We ran CAM-B3LYP on GaB2P3 in Imm2 and found that its calculated VBM–CBM gap is 4.13 eV.

We ran r²SCAN on Ru6Al4SiGe in C2/m (under uniaxial strain of +1% in the [100] direction, other dimensions fixed) and found that its N(E) within ~0.4 eV of EF is 0.548 states/eV per atom, its strain energy per atom is 1.582 meV atom⁻¹ and its uniaxial normal stress (compression negative) is 3.904 GPa.

When C6H8B2O4 in P-1 (+1.2% biaxial strain in the (010) plane) is calculated with rVV10, the electron effective mass is 1.58 m_e.

When Cu3AsTe4 in Pmn21 is calculated with GGA-PBEsol, the mass density is 6.232 g/cm³, the nearest-neighbor distance averaged over all atoms is 2.533 angstrom, the a is 8.367 angstrom, the b-axis length is 7.161 angstrom, the unit-cell edge length c is 6.902 angstrom and the mean distance d_avg of the 4 nearest atoms from the Te site is 2.564 angstrom.

When MoCo2Pt in P4/mmm is calculated with r²SCAN, the net spin moment is 0.61 μB per atom.

We ran TM on RuCuCo in P3m1 and found that its calculated VBM–CBM gap is 0.00 eV.

When Hf2CrSi2 in C2/m (spin polarization neglected) is calculated with GGA-PBEsol, the calculated VBM–CBM gap is 0.00 eV.

When Ta5WRu4 in P4/mmm is calculated with GGA-PBEsol, the N(E) within ~0.2 eV of EF is 1.006 states/eV per atom.